Computed values

orthorhombic CdIn<sub>4</sub>Sb<sub>4</sub>S (Imm2)
functional: r2SCAN
calculated band gap: 0.06 eV

AgBO2 (Cc)
functional: HSE06
calculated band gap: 2.77 eV

CuIn3As2Te2 (P-4m2)
functional: HSE06+D3
calculated band gap: 0.67 eV

tetragonal MgGaAlTe<sub>4</sub> (I-4)
functional: HSE06
calculated band gap: 2.16 eV

trigonal Hf<sub>2</sub>(CN<sub>2</sub>)N<sub>2</sub> (P-3m1)
functional: r2SCAN
calculated band gap: 2.79 eV

monoclinic Cs<sub>2</sub>GeSe<sub>3</sub> (C2/m)
functional: HSE06
calculated band gap: 2.67 eV

orthorhombic Fe<sub>4</sub>O<sub>5</sub> (Cmcm)
functional: PBE0
calculated band gap: 0.00 eV

LiTb2RuO6 (P21/c)
functional: HSE06
remark: 4f levels left out
calculated band gap: 2.54 eV

trigonal Li<sub>2</sub>Sn(OH)<sub>6</sub> (P-31m)
functional: HSE06
calculated band gap: 5.40 eV

tetragonal Sr<sub>2</sub>Ca<sub>2</sub>P<sub>2</sub>O (I4/mmm)
functional: HSE06
calculated band gap: 1.88 eV

baryte (BaSO<sub>4</sub>)
functional: HSE06
calculated band gap: 8.12 eV

monoclinic Cu<sub>2</sub>CdSiTeS<sub>3</sub> (Cm)
functional: HSE06
calculated band gap: 1.71 eV

MgCd3Te4 (Amm2)
functional: HSE06
calculated band gap: 1.91 eV

monoclinic ZnAl<sub>2</sub>Se<sub>2</sub>S<sub>2</sub> (C2)
functional: G0W0 with spin-orbit coupling
calculated band gap: 4.21 eV

CuCd2GaTe4 (I-42m)
functional: HSE06
calculated band gap: 1.34 eV

Na4TeO5 (P-1)
functional: HSE06
calculated band gap: 4.02 eV